DFT results

| Crystal | Case | Theory | Remark | Isotropic ²⁹Si hyperfine coupling a [MHz] | Axial ²⁹Si hyperfine coupling b (A∥ = a + 2b) [MHz] |
|---|---|---|---|---|---|
| 4H-silicon carbide | S_{C}–Va_{C} pair, 4H polytype, charge +1, spin 1/2, on the hexagonal site of C and the quasi-cubic site of C, about Cs symmetry, nucleus: Si with 4 C at 1.88 to 1.91 Å, 3.1 Å from the atom with the most spin, mean of 2 alike | HSE06 hybrid DFT | the isotropic part lacks core polarization | -9.45 | -0.90 |
| Si (silicon) | B_{Si}–Te_{Si} pair, charge 0, spin 1/2, about Cs symmetry, nucleus: Si with 4 Si at 2.35 to 2.36 Å, 5.78 Å from the atom with the most spin, mean of 4 alike | HSE06 hybrid DFT | the cell is far too small for this state; sensitive to the k-mesh; the isotropic part lacks core polarization | -19.2 | -0.26 |